First-principles data

| Compound | Functional | Remark | Bader electron transfer from oxide to electrode per interface area [per nm²] |
|---|---|---|---|
| stack of monoclinic HfO2(010) between TiN(001) electrodes with 7.5 more O per nm² | LAK | one small model of the interface | -8.46 |
| metal–insulator–metal stack of a-SiO₂ between Mo(110) electrodes, with 1.8 more O atoms per nm² | LAK | one small model of the interface | -4.83 |